We ran PBEsol on a neutral francium vacancy (V_Fr) in cubic Fr₂MoCl₆ (Fm-3m, No. 225) (36-site supercell, all Δμ = 0 relative to the elemental phases) and found that its ΔEf is 3.72 eV.